Computed values

Compound, Space group, Functional, Remark, Energy of formation [eV per atom]
tetragonal SrNa₂SiTe₄, No. 121, r2SCAN meta-GGA, -, -1.0
rhombohedral ordered Sn₀.₆Si₀.₄, No. 166, DFT-LDA, -, 0.1
hexagonal ScCd₂, No. 191, BEEF-vdW, -, -0.2
trigonal Al₃As₃Si₃Se₂S, No. 157, rev-vdW-DF2, -, -0.5
cubic MgYAu₂, No. 225, LAK, doubtful: it includes the strain energy of another functional's geometry, -0.7
tetragonal AgCuHgSnS₄, No. 82, DFT (PBEsol), -, -0.3
orthorhombic La₆SnPbO₄, No. 65, DFT (PBEsol), -, -2.2
orthorhombic SrGa₂O₄, No. 62, DFT-LDA, doubtful: it includes the strain energy of another functional's geometry, -2.5
MgCuAl, I4mm, DFT (PBEsol), -, -0.1
trigonal SrAs₂O₆, No. 162, HSE06 hybrid DFT, doubtful: it includes the strain energy of another functional's geometry, -1.8
tetragonal BeCdSi₂P₄, No. 82, PET-MAD-S 1.6 (machine-learned potential), -, -0.3
ZrTi2VN4, R3m, optB88-vdW, doubtful: it includes the strain energy of another functional's geometry, -1.7